At the harmonic transition-state theory on r2SCAN+rVV10//rev-vdW-DF2 level, the reaction cyclo[C(CH)CHCHCHCH]* → cyclo[C(C)CHCHCHCH]* + H* on Ir(211) (remark: the same calculation in rev-vdW-DF2 missed its lab check on barriers) shows a lg(k_fwd/s⁻¹) at 200 °C of 10.8, a lg(k_fwd/s⁻¹) at 300 °C of 11.2, a lg(k_fwd/s⁻¹) at 400 °C of 11.5 and a log10 kb (s⁻¹ per site, unit coverages) at 300 °C of 4.5.

According to transition-state theory on rev-vdW-DF2//r2SCAN+rVV10, the reaction SiH2Cl* → SiH2* + Cl* (decomposition of an adsorbed fragment; the group's Cl moves to a surface Si atom that is three or more bonds from its site, and its Si atom bonds to a surface Si atom that is two bonds from its site) at the two atoms of one dimer (Si-SiH2Cl and Si-Cl) on otherwise clean Si (001)-2×1 surface with −3.0% in-plane lattice strain (2.22 nm² surface cell) (remark: r2SCAN+rVV10 missed its lab check on barriers; a state with two lone dangling bonds may have a lower, spin-polarized form) has a log10 of the rate coefficient for crossing the barrier, in s⁻¹, at 400 °C of 8.3, a log10 of the rate coefficient for crossing the barrier, in s⁻¹, at 600 °C of 9.1, a log10 of the rate coefficient for crossing the barrier, in s⁻¹, at 800 °C of 9.6 and a log10 of the rate coefficient for crossing the barrier, in s⁻¹, at 1000 °C of 9.9.

According to harmonic transition-state theory on RPBE//rev-vdW-DF2, C2H2(ads) → 2 CH(ads) on TiN(100) with N/Ti termination has a lg(k_fwd/s⁻¹) at 200 °C of -4.7, a lg(k_fwd/s⁻¹) at 300 °C of -1.6, a lg(k_fwd/s⁻¹) at 400 °C of 0.5, a log10 kb (s⁻¹ per site, unit coverages) at 300 °C of 8.4 and a log10 of the fraction of gas-phase collisions with the surface that lead to reaction at 300 °C of -18.9.

According to scalar-relativistic r2SCAN, an isolated system of one neutral boron atom and one neutral tin atom (lowest electronic state found, unrestricted calculation) has an expectation value of the total spin-squared operator S² at r = 0.9 Å of 0.76, an expectation value of the total spin-squared operator S² at r = 1 Å of 0.76, an expectation value of the total spin-squared operator S² at r = 1.1 Å of 0.76, an expectation value of the total spin-squared operator S² at r = 1.2 Å of 0.76, an expectation value of the total spin-squared operator S² at r = 1.3 Å of 0.76 and an expectation value of the total spin-squared operator S² at r = 1.4 Å of 0.76.

According to r2SCAN+rVV10, the reaction C5H13O3Si* + H* → C5H14O3Si at a full inhibitor layer of trimethoxy(propyl)silane (bound by Si(nPr)(OMe)3 + H* → SiC5H13O2* + CH4O; 2.8 per nm²) on amorphous SiO2 surface with an OH density of 4.1 nm⁻² (1.45 nm² supercell) (remark: one patch of a glass that a learned potential made; the slab has a lower form) has an interatomic distance across the newly formed O–Si bond in the relaxed product of 1.63 Å.

At the HSE06 on r2SCAN geometries level, an O atom (bonded to 1 In and 3 Zn; 3.93 Å from the defect) at an O vacancy (charge 0; the missing O was bonded to 2 In and 2 Zn; nearest metals In at 1.4 Å, Zn at 2.2 Å, Zn at 2.6 Å, Zn at 2.6 Å and In at 2.7 Å) in In-Ga-Zn oxide (amorphous, 5:1:6 metal atomic ratio) (remark: such values missed their lab check; a learned potential made the glass) shows a C_Q(¹⁷O) of 2.66 MHz.

At the r2SCAN-D4//ωB97X-D3(BJ) level, gaseous HfOI (name: iodooxohafnium) (remark: not checked against measurements; probably a little low, as the bonds to iodine come out too short) shows a vertical first electron affinity of 1.61 eV and an anion vertical detachment energy of 1.78 eV.

According to ωB97M-V/C-PCM//B3LYP-D4, the aqueous cleavage of the Si-O bond of Si(CH2SiH3)(OH)2-OSiH3 (a cluster model of a low-k film or a silane's monolayer) by F⁻ (3 extra explicit H2O, [etchant] = 1 M, associative pathway) (remark: this method missed its lab check) has a Gibbs free energy barrier at 25 °C (largest rise from the reactants or any preceding minimum) of 62.4 kJ/mol and a log10(k_Eyring/s⁻¹) per bond at 25 °C with 1 mol/L etchant of 1.9.

At the RPBE//r2SCAN+rVV10 level, the reaction HfCl4 → HfCl3* + Cl* (dissociative adsorption) on bare (10-10)-oriented wurtzite ZnO substrate (1.34 nm² surface cell) (remark: not checked against measurements) shows an adsorption energy before reaction (negative if bound) of -1.89 eV and an E(product) − E(separated reactants) of -1.87 eV.

At the r2SCAN on r2SCAN+rVV10 geometries level, a free-standing (010) film of 2 cation layers cut from polar orthorhombic (Pca21) Hf0.5Zr0.5O2 (polar axis c, Hf and Zr in alternate planes, with 2 × (O replaced by 2 F) on each face per 27 Å² cell) (remark: not checked against measurements) shows an energy of the parent bulk crystal relative to the bulk monoclinic (P21/c) phase of 54.6 meV per cation.

At the r2SCAN-D4//ωB97X-D3(BJ) level, the gas-phase electron-impact dissociative ionization e + W(CO)3(NH3) → W(CO)3⁺ + NH3 + 2e (remark: not checked against measurements) shows a 0 K thermochemical threshold energy of 9.82 eV.

According to DFT-r2SCAN, a Ga atom (neighbours O at 1.91, 1.95, 1.98 and 2.02 Å; H at 1.67 Å; nearest metal Ga at 2.89 Å; 1.67 Å from the defect) at an O vacancy holding one H (charge +1; as H on metal; the missing O was bonded to 2 Ga and 1 Zn; nearest metals Ga at 1.9 Å, Zn at 1.9 Å, Ga at 2.4 Å, Ga at 2.4 Å and Ga at 3.4 Å) in amorphous In-Ga-Zn oxide (In:Ga:Zn = 2:1:1) (remark: such values missed their lab check; a learned potential made the glass) has a ⁷¹Ga quadrupolar coupling constant C_Q of 6.0 MHz and an asymmetry parameter η of the electric field gradient tensor of 0.73.

According to DD-r2SCAN, the complex formed by a carbon vacancy defect and a chlorine-for-carbon substitution in 4H-silicon carbide (global-minimum configuration found for each charge state) (remark: not checked against measurements) has a minimum principal component of the elastic dipole tensor, charge state +3, Fermi level at the valence band maximum (positive for expansion) of 4.3 eV, an elastic dipole tensor, middle principal component, q = +3, EF at VBM, positive if the defect expands the lattice of 12.1 eV and a largest principal value of the elastic dipole tensor in charge state +3 with the Fermi level at the VBM (positive for lattice expansion) of 23.4 eV.

At the DD-r2SCAN level, the complex formed by a hydrogen interstitial defect and a nitrogen vacancy defect in GaN (gallium nitride) (total magnetic moment 0 μB for q = +2 and 1 μB for q = +1) (remark: one charge is never the lowest (negative U); one vibration describes it poorly; from an extrapolated curve; such barriers missed their lab check, and real ones can be far lower) shows a classical electron capture barrier at charge +2 from the configuration coordinate diagram of 0.01 eV, an Eb (Marcus), electron capture, q = +2 of 0.01 eV and a Marcus activation energy for hole capture by the defect in charge state +1 of 0.47 eV.

At the detailed balance with unit sticking on r2SCAN+rVV10//rev-vdW-DF2 level, surface-bound SiBr2Cl2 on silicon-terminated tetragonal MoSi2(112) (remark: the same calculation in rev-vdW-DF2 missed its lab check on binding energies) shows a log10 of the desorption rate constant in s⁻¹ at 200 °C of 12.1, a log10 of the desorption rate constant in s⁻¹ at 300 °C of 12.9 and a log10 of the desorption rate constant in s⁻¹ at 400 °C of 13.4.

According to DFT-HSE06, a vacancy of Zn next to a vacancy of Zn in InGaZnO4 (P2/m) (Ga and Zn ordered in rows, charge -1, spin 1/2, about C1 symmetry, nucleus: In with 5 O at 2.09 to 2.18 Å, 3.23 Å from the atom with the most spin) (remark: the isotropic part lacks core polarization) has a smallest-magnitude principal component of the indium-115 hyperfine interaction of -4.66 MHz, an indium-115 hyperfine tensor eigenvalue with the second-largest absolute value of -6.78 MHz and a largest-magnitude principal value of the ¹¹⁵In hyperfine tensor of -7.03 MHz.

At the transition-state theory on rev-vdW-DF2//r2SCAN+rVV10 level, the reaction O-H* + MoO2Cl2 → O-MoO2Cl* + HCl at a full inhibitor layer of bis(dimethylamino)dimethylsilane (bound by SiMe2(NMe2)2 + 2 H* → SiC4H13N* + C2H7N; 2.0 per nm²), less one molecule per cell, on amorphous WO3 with 4.1 OH per nm² (a model of tungsten's native oxide) (1.46 nm² cell, gas at 10 Pa) (remark: not checked against measurements; one patch of a glass that a learned potential made; with estimated vibrations) shows an Ea for desorption of the gaseous product (Arrhenius, 400 °C) of 0.46 eV and a decadic logarithm of the rate constant for release of the gaseous product from the surface in s⁻¹ at 400 °C of 12.3.

At the harmonic transition-state theory on rev-vdW-DF2 level, the surface step Ta(CH3)3Cl2* + SiCl3* → Ta(CH3)3Cl* + SiCl4* on the silicon-terminated (10-12) face of TaSi2 (remark: this method missed its lab check on barriers) shows a base-10 logarithm of the per-site forward rate constant in s⁻¹ at 200 °C and unit coverages of -4.8, a base-10 logarithm of the per-site forward rate constant in s⁻¹ at 300 °C and unit coverages of -1.6, a base-10 logarithm of the per-site forward rate constant in s⁻¹ at 400 °C and unit coverages of 0.6 and a log10 kb (s⁻¹ per site, unit coverages) at 300 °C of 3.9.

According to transition-state theory on rev-vdW-DF2//r2SCAN+rVV10, tetrakis(dimethylamido)hafnium adsorbed on a full inhibitor layer of iodoethane (bound by EtI → C2H4* + I* + ½ H2; 2.5 per nm²), less one molecule per cell, on bare (0001) face of ruthenium (in-plane cell area 1.57 nm², pressure of the gas 10 Pa) (remark: not checked against measurements; the inhibitors move aside, over an unknown barrier; with estimated vibrations) has a log10 of the equilibrium fractional coverage by the intact molecule at 250 °C, ignoring reactions of -12.0.

At the DFT-r2SCAN level, a zirconium-for-silicon substitution in beta-silicon nitride (P63/m) (total magnetic moment 0 μB for q = 0 and 1 μB for q = -1) shows a configuration-coordinate difference ΔQ between the q = 0 and q = -1 equilibrium geometries of 1.80 amu^½ Å and a peak atomic displacement for the 0/-1 charge-state pair of 0.14 Å.

According to transition-state theory on PBE0-D3(BJ), the gas-phase reaction SiHMe(OEt)2 + NH3 → SiH(NH2)(OEt)2 + CH4 (remark: not checked against measurements; the barrier from the reactants' complex may be much higher) has a base-10 logarithm of the per-molecule reaction rate in s⁻¹ at 200 °C and p(co-reactant) = 100 Pa of -19.0, a base-10 logarithm of the per-molecule reaction rate in s⁻¹ at 300 °C and p(co-reactant) = 100 Pa of -15.4 and a base-10 logarithm of the per-molecule reaction rate in s⁻¹ at 400 °C and p(co-reactant) = 100 Pa of -12.9.

According to DFT-r2SCAN, an O atom (bonded to 3 In; to 3 In and 1 Zn without the defect; 3.00 Å from the defect) at an O vacancy (charge 0; the missing O was bonded to 3 In; nearest metals In at 1.3 Å, In at 1.9 Å, In at 2.5 Å, In at 3.6 Å and In at 3.6 Å) in In-Ga-Zn oxide (amorphous, 10:1:1 metal atomic ratio) (remark: such values missed their lab check; a learned potential made the glass; includes a lasting rearrangement of the glass) has a C_Q(¹⁷O) of 4.59 MHz and an asymmetry parameter η of the electric field gradient tensor of 0.17.

At the rev-vdW-DF2 level, a 5-layer stack of WS2 in AbA BcB CbC BaB AbA stacking (anion positions in capital letters, lowest atomic plane first) (remark: not checked against measurements) shows a ⟨φ⟩_2 − ⟨φ⟩_1 (layer averages of the electrostatic potential at the atoms, numbered from the lowest layer) of -52.4 mV, a ⟨φ⟩_3 − ⟨φ⟩_2 (layer averages of the electrostatic potential at the atoms, numbered from the lowest layer) of -0.5 mV, a ⟨φ⟩_4 − ⟨φ⟩_3 (layer averages of the electrostatic potential at the atoms, numbered from the lowest layer) of -60.8 mV and a ⟨φ⟩_5 − ⟨φ⟩_4 (layer averages of the electrostatic potential at the atoms, numbered from the lowest layer) of -8.8 mV.

According to PBE0-D3(BJ), the gas-phase reaction In(OMe)3 → In(OMe)2 + OMe (remark: not checked against measurements) has a bond dissociation enthalpy at 298 K of 250.6 kJ/mol and an entropy of reaction at 298 K and 1 bar of 163 J/(mol K).